DFT results

compound & space group & method & result \\
\hline
IF₇ & Aea2, #41 & r²SCAN+SOC & spin splitting of the valence band 1 meV; CB spin splitting 0.00 meV \\
Ca₅In₂Sb₆ & Pbam, #55 & r²SCAN+SOC & spin splitting of the valence band 0.00 meV; valence-band spin-splitting coefficient α 0.00 eV Å; CB spin splitting 0.00 meV; conduction-band spin-splitting coefficient α 0.00 eV Å \\
Ca₅Ge₂P₆ & Pbam, #55 & r²SCAN+SOC & spin splitting of the valence band 0.00 meV; valence-band spin-splitting coefficient α 0.00 eV Å; CB spin splitting 0.00 meV; conduction-band spin-splitting coefficient α 0.00 eV Å \\
Sr₃Al₃Ge₂SbO₁₄ & P321, #150 & r²SCAN+SOC & spin splitting of the valence band 12 meV; CB spin splitting 0.00 meV \\